Relaxed structures from a DFT study of these cases:
- an O vacancy with added F near the interface of SiO2 on the polar faces of GaN
- an O vacancy near the interface of SiO2 on the polar faces of GaN

They can include metastable forms and reference structures, such as a clean host or a free molecule. Learned potentials proposed many of the starting structures, and made any amorphous part.

A periodic cell (FGa79H6N75O72Si33, charge -1), relaxed in r2SCAN:
266
Lattice="11.4786 0 0 -0.4415 11.4701 0 0.483 -0.349 25.1699" pbc="T T T"
N 2.3 8.861 0.418
N 8.459 7.214 0.503
N 4.598 11.127 0.58
N 9.384 4.192 0.68
N 6.254 4.893 0.724
N 3.227 5.745 0.693
N 0.118 6.488 0.699
N 5.414 8.028 0.664
N 1.888 0.472 0.836
N 1.014 3.479 0.83
N 10.71 9.574 0.81
N 7.725 10.37 0.826
N 10.319 1.199 0.888
N 7.203 1.937 0.875
N 4.116 2.735 0.946
Ga 10.257 7.746 1.248
Ga 4.075 9.362 1.204
Ga 3.722 0.895 1.336
Ga 8.019 5.442 1.262
Ga 1.882 7.071 1.25
Ga 7.201 8.564 1.318
Ga 1.028 10.101 1.313
Ga 6.761 0.127 1.374
Ga 8.982 2.442 1.427
Ga 2.768 4.007 1.421
Ga 11.126 4.747 1.353
Ga 5.003 6.216 1.354
Ga 0.567 1.717 1.494
Ga 5.887 3.197 1.51
Ga 9.458 10.9 1.485
N 8.071 5.502 3.241
N 1.907 7.054 3.222
N 10.26 7.784 3.228
N 4.101 9.326 3.193
N 6.764 0.131 3.326
N 3.688 0.899 3.308
N 2.776 3.985 3.348
N 11.156 4.73 3.305
N 4.999 6.264 3.288
N 7.202 8.546 3.261
N 1.029 10.079 3.264
N 0.592 1.687 3.406
N 8.963 2.445 3.372
N 5.882 3.199 3.417
N 9.428 10.856 3.401
Ga 3.227 5.78 3.93
Ga 0.132 6.531 3.893
Ga 8.517 7.268 3.93
Ga 5.425 8.058 3.909
Ga 2.359 8.822 3.913
Ga 10.751 9.549 3.94
Ga 4.555 11.087 3.945
Ga 1.923 0.386 3.956
Ga 10.299 1.178 4.021
Ga 7.203 1.909 4.004
Ga 4.097 2.686 3.987
Ga 1.012 3.482 3.991
Ga 9.385 4.245 3.959
Ga 6.326 5.004 3.971
Ga 7.647 10.324 3.965
N 1.913 0.386 5.901
N 7.199 1.92 5.935
N 4.103 2.696 5.928
N 1.017 3.466 5.919
N 9.389 4.242 5.904
N 6.325 5.004 5.91
N 3.248 5.769 5.865
N 0.147 6.528 5.854
N 8.523 7.276 5.888
N 5.447 8.052 5.867
N 2.369 8.829 5.859
N 10.763 9.562 5.885
N 7.658 10.325 5.911
N 4.567 11.093 5.894
N 10.306 1.166 5.961
Ga 3.677 0.892 6.543
Ga 8.962 2.449 6.547
Ga 2.781 4 6.535
Ga 11.165 4.742 6.519
Ga 1.93 7.045 6.497
Ga 10.292 7.793 6.526
Ga 9.435 10.823 6.548
Ga 6.773 0.129 6.563
Ga 0.615 1.672 6.566
Ga 5.88 3.219 6.553
Ga 8.072 5.507 6.587
Ga 5.003 6.277 6.558
Ga 7.203 8.549 6.565
Ga 4.13 9.313 6.556
Ga 1.041 10.078 6.563
N 1.961 7.046 8.413
N 6.797 0.134 8.506
N 3.678 0.894 8.479
N 0.631 1.672 8.529
N 8.958 2.443 8.476
N 5.877 3.226 8.495
N 2.764 4.011 8.466
N 11.16 4.728 8.456
N 5.016 6.269 8.504
N 10.292 7.797 8.473
N 7.221 8.553 8.526
N 4.153 9.309 8.492
N 1.049 10.082 8.52
N 9.465 10.815 8.499
N 8.061 5.496 8.551
Ga 10.297 1.165 9.049
Ga 0.199 6.532 8.997
Ga 7.189 1.939 9.136
Ga 4.081 2.713 9.056
Ga 1.021 3.492 9.129
Ga 9.404 4.212 9.139
Ga 7.698 10.342 9.145
Ga 1.955 0.372 9.19
Ga 6.279 4.991 9.242
Ga 3.249 5.779 9.162
Ga 8.544 7.274 9.166
Ga 5.445 8.036 9.223
Ga 2.394 8.8 9.181
Ga 10.79 9.543 9.201
Ga 4.569 11.092 9.152
N 4.014 2.753 10.938
N 0.254 6.514 10.864
N 10.3 1.168 10.958
N 7.183 1.953 11.081
N 0.962 3.486 11.136
N 9.397 4.189 11.082
N 3.27 5.771 11.079
N 2.409 8.798 11.073
N 7.764 10.354 11.126
N 4.579 11.154 11.061
N 8.567 7.254 11.175
N 5.51 8.013 11.179
N 10.819 9.486 11.209
N 1.965 0.394 11.264
N 6.243 4.943 11.256
Ga 0.562 1.655 11.493
Ga 11.142 4.854 11.601
Ga 10.409 7.617 11.644
Ga 7.245 8.582 11.625
Ga 6.78 0.145 11.651
Ga 3.805 1.007 11.702
Ga 8.962 2.398 11.709
Ga 5.752 3.105 11.715
Ga 9.569 10.869 11.731
Ga 2.776 4.023 11.77
Ga 8.042 5.429 11.759
Ga 1.953 7.039 11.765
Ga 1.151 9.992 11.896
Ga 4.942 6.3 11.954
Ga 4.137 9.368 12.095
O 10.68 6.001 13.086
O 4.901 2.065 13.206
H 2.716 3.956 13.294
H 1.737 6.863 13.269
O 6.725 -0.023 13.434
O 10.703 -0.016 13.355
O 8.968 1.989 13.478
O 8.194 5.336 13.558
O 1.324 9.679 13.68
O 4.782 6.39 13.803
F 7.404 9.131 13.811
Si 9.62 5.571 14.248
Si 9.761 0.876 14.333
Si 6.962 10.564 14.539
Si 4.94 2.433 14.8
O 6.059 3.623 14.902
Si 2.281 9.469 14.943
O 10.091 4.247 15.029
O 3.123 8.088 15.041
Si 3.917 6.687 15.136
O 3.328 10.722 15.065
O 8.32 11.253 15.062
O 3.489 2.925 15.315
O 9.608 6.836 15.276
O 2.806 5.496 15.354
O 10.621 1.659 15.467
O 0.961 3.527 15.704
O 5.9 10.22 15.692
O 5.368 1.198 15.754
Si 10.882 3.185 15.949
Si 2.481 4.028 15.934
Si 4.564 11.106 16.017
O 7.387 5.79 16.061
Si 6.777 4.271 16.198
O 1.394 9.518 16.296
Si 8.517 6.912 16.454
O 4.802 6.755 16.551
O 7.887 3.231 16.74
O 8.124 8.484 16.664
O 10.39 9.907 16.923
O 5.628 4.408 17.34
O 10.343 3.296 17.498
O 2.639 4.073 17.526
Si 0.404 9.607 17.524
Si 8.912 9.627 17.526
O 4.168 10.83 17.552
O 7.948 10.908 17.751
Si 5.267 5.907 17.869
O 9.122 6.457 17.885
Si 8.815 3.155 18.074
O 0.431 8.2 18.355
O 0.867 10.818 18.525
O 6.602 6.402 18.706
O 8.567 1.776 18.87
Si 2.724 4.858 18.915
O 4.056 5.79 18.934
O 9.259 9.15 19.043
Si 4.814 -0.143 19.074
Si 7.937 0.3 19.06
O 8.36 4.335 19.103
O 1.438 5.817 19.142
Si 8.137 5.945 19.074
O 6.348 0.333 19.232
O 3.912 1.185 19.301
Si 0.963 7.297 19.59
O 2.813 3.67 19.992
O 3.974 10.071 20.041
Si 1.135 -0.146 20.062
O 2.253 8.03 20.232
O 1.583 1.389 20.331
Si 3.052 2.114 20.322
Si 9.371 10.075 20.378
O 8.08 11.044 20.397
O 8.6 6.591 20.474
O 10.625 11.091 20.45
O 11.234 7.089 20.672
Si 2.82 9.368 20.945
O 1.601 10.427 21.052
Si 9.772 7.337 21.31
O 9.491 8.925 21.491
O 3.919 2.203 21.682
O 5.347 0.049 22.312
O 3.224 8.933 22.462
Si 4.822 1.481 22.795
O 9.669 6.74 22.836
O 5.733 8.963 23.373
O 4.927 4.48 23.477
O 11.071 4.58 23.515
O 2.333 5.053 23.534
O 1.11 7.65 23.498
O 6.042 2.244 23.552
O 9.784 2.225 23.594
O 8.368 4.404 23.605
O 6.979 6.566 23.638
O 1.126 1.194 23.709
O 7.791 -0.247 23.775
O 4.283 6.916 23.778
O 8.322 8.639 23.819
Si 2.276 8.704 23.779
Ga 5.602 10.703 23.758
O 9.914 10.656 23.799
O 3.702 1.023 23.943
Ga 0.761 5.896 23.913
Si 8.53 7.054 23.942
O 1.626 10.203 23.863
Si 9.796 3.765 24.027
Ga 6.608 4.01 23.952
Ga 10.862 0.895 24.091
Si 3.783 5.389 24.069
Si 5.74 7.567 24.066
Si 8.45 10.175 24.228
Si 2.309 0.279 24.25
H 7.661 1.556 25.019
H 1.503 3.074 24.977
H 11.139 9.344 24.963
H 4.683 2.411 25.102

A periodic cell (FGa79H6N75O72Si33, net moment 1 μB), relaxed in r2SCAN:
266
Lattice="11.4786 0 0 -0.4415 11.4701 0 0.483 -0.349 25.1699" pbc="T T T"
N 2.287 8.846 0.442
N 8.447 7.201 0.504
N 4.584 11.109 0.596
N 9.371 4.178 0.693
N 6.239 4.878 0.744
N 3.214 5.729 0.709
N 0.108 6.473 0.712
N 5.399 8.011 0.68
N 1.001 3.461 0.846
N 10.695 9.556 0.826
N 7.71 10.353 0.837
N 1.871 0.451 0.858
N 10.305 1.185 0.904
N 7.187 1.921 0.893
N 4.099 2.718 0.967
Ga 10.243 7.728 1.25
Ga 4.062 9.346 1.216
Ga 3.707 0.876 1.344
Ga 8.005 5.429 1.263
Ga 1.87 7.055 1.263
Ga 7.187 8.547 1.32
Ga 1.012 10.082 1.328
Ga 6.745 0.109 1.381
Ga 8.966 2.426 1.433
Ga 2.753 3.992 1.433
Ga 11.113 4.731 1.357
Ga 4.988 6.201 1.366
Ga 0.553 1.699 1.506
Ga 5.87 3.18 1.523
Ga 9.442 10.885 1.49
N 1.892 7.035 3.244
N 10.244 7.763 3.238
N 4.083 9.308 3.216
N 6.743 0.11 3.341
N 3.671 0.879 3.328
N 11.14 4.71 3.314
N 8.052 5.483 3.251
N 4.978 6.246 3.307
N 7.182 8.526 3.272
N 1.013 10.058 3.284
N 0.575 1.666 3.423
N 8.943 2.424 3.384
N 5.861 3.178 3.435
N 2.759 3.966 3.365
N 9.409 10.834 3.413
Ga 3.209 5.758 3.945
Ga 0.114 6.509 3.896
Ga 8.499 7.249 3.929
Ga 5.406 8.039 3.917
Ga 2.342 8.803 3.928
Ga 10.733 9.528 3.942
Ga 1.906 0.365 3.966
Ga 10.28 1.157 4.024
Ga 7.183 1.887 4.008
Ga 4.076 2.666 4
Ga 0.994 3.463 3.996
Ga 9.369 4.226 3.957
Ga 6.307 4.984 3.973
Ga 7.627 10.304 3.967
Ga 4.536 11.068 3.958
N 1.894 0.361 5.92
N 7.171 1.893 5.945
N 0.997 3.442 5.926
N 9.371 4.22 5.907
N 6.298 4.978 5.919
N 3.226 5.742 5.89
N 0.128 6.501 5.867
N 8.503 7.256 5.892
N 5.421 8.03 5.888
N 2.349 8.809 5.889
N 10.746 9.539 5.893
N 7.631 10.304 5.922
N 4.544 11.071 5.923
N 10.283 1.141 5.969
N 4.075 2.673 5.951
Ga 8.936 2.428 6.539
Ga 11.147 4.712 6.523
Ga 1.905 7.018 6.501
Ga 10.274 7.77 6.523
Ga 9.412 10.796 6.542
Ga 6.754 0.107 6.572
Ga 3.652 0.872 6.558
Ga 0.592 1.651 6.563
Ga 5.856 3.193 6.557
Ga 2.75 3.973 6.556
Ga 8.05 5.483 6.573
Ga 4.981 6.25 6.563
Ga 7.184 8.526 6.56
Ga 4.11 9.291 6.57
Ga 1.014 10.059 6.572
N 1.935 7.021 8.429
N 6.769 0.107 8.534
N 3.651 0.874 8.511
N 0.607 1.639 8.519
N 8.923 2.419 8.469
N 5.848 3.193 8.508
N 2.723 3.982 8.498
N 11.145 4.69 8.465
N 8.031 5.468 8.529
N 4.991 6.242 8.525
N 10.277 7.771 8.471
N 7.199 8.526 8.524
N 4.13 9.29 8.544
N 9.436 10.777 8.492
N 1.019 10.063 8.551
Ga 10.271 1.136 9.017
Ga 0.167 6.493 8.998
Ga 7.168 1.915 9.146
Ga 4.053 2.7 9.072
Ga 9.377 4.193 9.114
Ga 2.341 8.769 9.146
Ga 4.55 11.101 9.136
Ga 1.911 0.369 9.222
Ga 0.976 3.432 9.18
Ga 6.266 4.954 9.23
Ga 3.218 5.749 9.174
Ga 8.526 7.241 9.151
Ga 5.459 7.996 9.194
Ga 10.75 9.512 9.204
Ga 7.679 10.305 9.167
N 10.238 1.137 10.895
N 0.236 6.493 10.864
N 3.994 2.733 10.962
N 9.363 4.179 11.048
N 7.137 1.915 11.11
N 3.234 5.749 11.095
N 8.537 7.211 11.096
N 2.384 8.776 11.097
N 7.749 10.318 11.127
N 4.548 11.122 11.129
N 0.901 3.402 11.196
N 6.218 4.922 11.241
N 5.487 8.015 11.215
N 1.939 0.379 11.264
N 10.796 9.456 11.255
Ga 4.14 9.309 11.51
Ga 8.945 2.395 11.647
Ga 11.106 4.816 11.599
Ga 6.814 0.108 11.717
Ga 3.746 1.017 11.736
Ga 0.447 1.547 11.704
Ga 5.727 3.091 11.742
Ga 8.022 5.424 11.739
Ga 10.348 7.56 11.661
Ga 9.546 10.87 11.693
Ga 2.715 3.985 11.783
Ga 1.9 6.976 11.788
Ga 7.292 8.543 11.796
Ga 1.103 10.014 11.911
Ga 4.923 6.235 11.96
O 10.614 6.017 13.048
O 11.083 0.362 13.181
O 4.881 2.043 13.248
H 2.686 3.989 13.303
H 1.679 6.93 13.298
O 9.078 2.054 13.426
O 6.246 11.133 13.44
O 8.151 5.309 13.531
F 7.626 8.478 13.535
O 1.469 9.808 13.666
O 4.81 6.333 13.789
Si 9.992 1.01 14.247
Si 9.559 5.603 14.232
O 8.619 11.219 14.744
Si 7.423 0.004 14.823
Si 4.856 2.541 14.822
O 3.295 8.192 14.791
O 6.019 3.689 14.876
Si 2.4 9.532 14.933
O 10.034 4.284 15.012
O 3.485 10.746 15.022
Si 3.97 6.754 15.104
O 3.406 3.108 15.23
O 9.602 6.871 15.24
O 2.773 5.67 15.38
O 10.732 1.766 15.462
O 0.92 3.749 15.742
O 5.151 1.374 15.892
Si 2.451 4.194 15.947
O 6.071 10.644 15.91
Si 10.872 3.306 15.972
O 7.363 5.877 16.012
Si 4.568 11.239 16.117
Si 6.752 4.361 16.16
O 1.564 9.466 16.303
Si 8.511 6.984 16.415
O 4.809 6.88 16.529
O 7.855 3.323 16.716
O 8.179 8.558 16.657
O 10.54 9.849 16.846
O 5.598 4.516 17.294
O 10.302 3.373 17.502
O 2.672 4.161 17.525
Si 0.526 9.562 17.512
Si 9.054 9.661 17.474
O 4.042 10.848 17.584
O 8.21 11.032 17.665
Si 5.271 6.014 17.846
O 9.116 6.488 17.838
Si 8.767 3.236 18.062
O 0.533 8.155 18.331
O 0.951 10.78 18.52
O 6.607 6.503 18.67
O 8.506 1.855 18.843
Si 2.783 4.901 18.939
O 4.069 5.896 18.918
Si 8.028 0.32 18.975
Si 8.132 6.02 19.044
O 9.385 9.202 19.002
Si 4.873 -0.187 19.097
O 6.44 0.181 19.076
O 8.314 4.406 19.096
O 1.474 5.8 19.243
O 4.077 1.187 19.41
Si 0.998 7.297 19.627
Si 1.219 -0.125 20.04
O 2.965 3.686 19.97
O 4.056 10.027 20.068
O 1.659 1.424 20.239
Si 3.135 2.129 20.336
O 2.262 8.056 20.287
Si 9.45 10.116 20.347
O 8.168 11.095 20.326
O 8.599 6.666 20.439
O 10.717 11.114 20.453
O 11.235 7.127 20.671
Si 2.87 9.384 20.98
O 1.702 10.502 21.061
Si 9.771 7.38 21.3
O 9.504 8.972 21.475
O 3.88 2.222 21.765
O 5.357 0.06 22.311
O 3.239 8.955 22.508
Si 4.811 1.472 22.831
O 9.65 6.751 22.814
O 5.731 8.953 23.391
O 4.925 4.48 23.487
O 11.053 4.581 23.529
O 1.117 7.628 23.503
O 6.022 2.232 23.605
O 9.776 2.217 23.608
O 8.356 4.401 23.623
O 2.324 5.027 23.551
O 6.966 6.556 23.648
O 1.123 1.184 23.73
O 7.779 -0.254 23.793
O 4.264 6.909 23.797
O 8.315 8.631 23.82
Si 2.269 8.692 23.799
O 9.906 10.648 23.821
Ga 5.591 10.694 23.76
Ga 0.758 5.88 23.921
Si 8.52 7.045 23.934
O 1.586 10.178 23.889
O 3.708 0.963 23.977
Si 9.784 3.756 24.038
Ga 6.598 4.001 23.968
Ga 10.855 0.886 24.1
Si 3.773 5.376 24.08
Si 5.726 7.554 24.078
Si 8.438 10.165 24.236
Si 2.294 0.252 24.269
H 7.639 1.54 25.037
H 1.494 3.053 24.993
H 11.13 9.331 24.98
H 4.676 2.396 25.123

A periodic cell (FGa79H6N75O72Si33, charge +1), relaxed in r2SCAN:
266
Lattice="11.4786 0 0 -0.4415 11.4701 0 0.483 -0.349 25.1699" pbc="T T T"
N 2.311 8.862 0.41
N 8.468 7.216 0.518
N 4.607 11.134 0.578
N 9.397 4.193 0.68
N 6.268 4.899 0.719
N 3.238 5.75 0.688
N 0.128 6.489 0.697
N 5.428 8.035 0.658
N 1.903 0.477 0.833
N 1.029 3.481 0.823
N 10.724 9.578 0.804
N 7.736 10.378 0.838
N 10.331 1.199 0.886
N 7.216 1.94 0.87
N 4.135 2.739 0.946
Ga 8.034 5.44 1.249
Ga 1.893 7.075 1.229
Ga 10.272 7.749 1.231
Ga 4.085 9.366 1.18
Ga 3.735 0.899 1.321
Ga 11.14 4.748 1.335
Ga 5.016 6.222 1.333
Ga 7.212 8.57 1.307
Ga 1.043 10.104 1.292
Ga 6.77 0.133 1.36
Ga 8.996 2.442 1.412
Ga 2.782 4.011 1.402
Ga 0.579 1.719 1.477
Ga 5.905 3.202 1.494
Ga 9.474 10.903 1.475
N 8.093 5.5 3.24
N 1.923 7.057 3.215
N 10.28 7.789 3.222
N 4.118 9.33 3.191
N 6.782 0.133 3.325
N 3.703 0.898 3.304
N 2.793 3.986 3.34
N 11.175 4.73 3.296
N 5.017 6.266 3.282
N 7.219 8.548 3.264
N 1.043 10.082 3.256
N 0.608 1.686 3.398
N 8.984 2.442 3.368
N 5.904 3.196 3.412
N 9.447 10.855 3.401
Ga 1.937 0.386 3.936
Ga 9.41 4.24 3.937
Ga 6.348 5.003 3.939
Ga 3.241 5.782 3.899
Ga 0.147 6.532 3.864
Ga 8.541 7.269 3.903
Ga 5.441 8.061 3.881
Ga 2.371 8.827 3.887
Ga 10.769 9.55 3.925
Ga 7.667 10.329 3.943
Ga 4.573 11.092 3.922
Ga 10.319 1.176 4.005
Ga 7.229 1.907 3.986
Ga 4.115 2.686 3.955
Ga 1.027 3.48 3.966
N 0.163 6.53 5.84
N 1.93 0.385 5.896
N 7.235 1.911 5.934
N 4.127 2.69 5.908
N 1.035 3.461 5.903
N 9.422 4.232 5.895
N 6.354 4.995 5.896
N 3.264 5.769 5.853
N 8.556 7.276 5.876
N 5.469 8.053 5.866
N 2.379 8.836 5.851
N 10.78 9.563 5.886
N 7.681 10.329 5.911
N 4.591 11.1 5.894
N 10.33 1.158 5.956
Ga 6.801 0.128 6.538
Ga 3.687 0.897 6.513
Ga 9.003 2.443 6.537
Ga 5.905 3.202 6.5
Ga 2.799 3.987 6.486
Ga 11.197 4.745 6.495
Ga 8.113 5.502 6.536
Ga 5.026 6.264 6.495
Ga 1.936 7.047 6.453
Ga 10.322 7.795 6.515
Ga 7.242 8.548 6.513
Ga 4.139 9.32 6.502
Ga 1.048 10.085 6.55
Ga 9.46 10.826 6.539
Ga 0.631 1.672 6.553
N 2.794 3.992 8.423
N 11.205 4.74 8.438
N 1.966 7.054 8.386
N 6.825 0.131 8.528
N 3.69 0.901 8.469
N 0.651 1.671 8.516
N 9.011 2.433 8.485
N 5.911 3.194 8.462
N 8.117 5.491 8.511
N 5.05 6.246 8.477
N 10.325 7.801 8.482
N 7.27 8.549 8.501
N 4.159 9.323 8.47
N 1.048 10.09 8.529
N 9.479 10.808 8.509
Ga 4.108 2.717 9.026
Ga 3.236 5.76 9.042
Ga 0.216 6.529 9.011
Ga 5.49 8.046 9.039
Ga 10.348 1.143 9.101
Ga 7.248 1.951 9.095
Ga 1.047 3.484 9.118
Ga 9.466 4.213 9.11
Ga 6.363 4.944 9.109
Ga 8.59 7.26 9.139
Ga 2.379 8.802 9.11
Ga 7.733 10.328 9.125
Ga 4.577 11.122 9.065
Ga 1.953 0.389 9.201
Ga 10.789 9.548 9.229
N 4.066 2.753 10.923
N 0.295 6.545 10.896
N 10.349 1.115 10.997
N 9.46 4.205 11.049
N 3.271 5.766 10.984
N 5.524 8.016 11.032
N 2.421 8.807 11.036
N 4.596 11.154 11.048
N 7.227 1.95 11.094
N 1.026 3.525 11.077
N 2 0.393 11.235
N 6.334 4.893 11.175
N 8.583 7.241 11.154
N 7.731 10.326 11.195
N 10.801 9.495 11.263
Ga 5.021 6.225 11.38
Ga 6.82 0.151 11.451
Ga 11.198 4.854 11.623
Ga 7.269 8.527 11.611
Ga 4.156 9.327 11.573
Ga 3.782 1.028 11.681
Ga 0.607 1.719 11.69
Ga 9.056 2.412 11.69
Ga 5.78 3.079 11.719
Ga 2.793 4.013 11.744
Ga 10.425 7.611 11.708
Ga 8.123 5.409 11.759
Ga 1.986 7.033 11.764
Ga 1.135 10.028 11.882
Ga 9.548 10.879 11.882
O 10.642 6.066 13.105
O 4.974 2.01 13.213
H 2.896 4.061 13.27
H 1.99 6.865 13.286
O 4.58 9.483 13.302
O 0.313 1.832 13.45
O 9.102 2.161 13.465
O 8.19 5.315 13.556
O 1.372 9.566 13.618
F 6.945 8.586 13.704
O 9.677 11.221 13.671
Si 10.371 1.322 14.07
Si 9.591 5.607 14.3
Si 5.446 8.793 14.423
O 5.006 7.262 14.725
Si 4.928 2.375 14.837
O 5.984 3.606 15.013
O 10.141 4.347 15.117
Si 2.024 9.545 15.077
O 3.092 10.77 15.193
O 9.458 6.872 15.315
O 3.471 2.868 15.357
O 3.03 5.487 15.451
O 2.757 8.14 15.521
O 5.405 1.044 15.634
O 10.522 1.754 15.638
O 5.539 9.85 15.628
Si 3.76 6.904 15.772
O 0.983 3.653 15.887
Si 4.445 11.025 16.032
Si 10.89 3.277 16.083
Si 2.547 4.023 16.052
O 7.201 5.837 16.076
O 0.934 9.77 16.21
Si 6.663 4.312 16.314
Si 8.367 6.898 16.507
O 7.89 8.438 16.722
O 7.821 3.331 16.845
O 10.078 9.952 17.048
O 4.454 6.882 17.243
O 5.513 4.472 17.445
O 10.302 3.39 17.609
O 2.775 4.094 17.63
Si 8.607 9.605 17.61
Si 0.12 9.684 17.567
O 4.154 10.878 17.594
O 7.613 10.873 17.778
O 8.971 6.405 17.922
Si 8.775 3.166 18.156
Si 5.15 5.821 18.288
O 0.312 8.235 18.311
O 0.662 10.848 18.573
O 8.519 1.736 18.854
O 6.536 6.315 18.987
Si 4.673 -0.035 19.109
Si 7.755 0.333 19.101
Si 2.608 4.781 19.075
O 1.379 5.842 19.057
O 8.961 9.111 19.116
O 8.332 4.288 19.249
Si 8.106 5.892 19.206
O 6.177 0.512 19.325
O 3.694 1.251 19.251
O 4.036 5.497 19.408
Si 0.919 7.329 19.525
Si 0.947 -0.238 20.149
O 2.378 3.564 20.087
O 2.279 8.006 20.082
O 3.798 10.199 20.074
Si 2.871 2.064 20.399
Si 9.163 10.063 20.425
O 7.878 11.044 20.432
O 10.414 11.082 20.469
O 1.484 1.227 20.558
O 8.652 6.549 20.559
O 11.248 7.17 20.679
Si 2.708 9.333 20.908
O 1.343 10.192 21.055
Si 9.794 7.362 21.355
O 9.399 8.925 21.532
O 3.894 2.213 21.647
O 5.319 0.066 22.316
O 3.177 8.874 22.397
Si 4.812 1.513 22.774
O 9.73 6.775 22.891
O 5.71 8.977 23.365
O 6.05 2.264 23.517
O 4.931 4.487 23.474
O 11.093 4.561 23.516
O 2.336 5.075 23.529
O 1.084 7.669 23.524
O 9.769 2.22 23.607
O 8.386 4.431 23.612
O 6.99 6.567 23.631
O 1.124 1.195 23.72
Ga 5.604 10.721 23.738
O 7.796 -0.246 23.782
O 4.292 6.926 23.779
Si 2.278 8.701 23.754
O 1.688 10.222 23.847
O 9.919 10.646 23.809
O 3.698 1.082 23.943
Ga 6.619 4.023 23.927
Ga 0.756 5.903 23.9
O 8.295 8.633 23.857
Si 9.806 3.764 24.022
Si 8.542 7.05 23.955
Ga 10.86 0.891 24.079
Si 3.789 5.4 24.057
Si 5.752 7.578 24.052
Si 2.326 0.299 24.246
Si 8.451 10.174 24.237
H 7.679 1.559 25.013
H 1.515 3.076 24.969
H 11.148 9.345 24.957
H 4.698 2.413 25.1
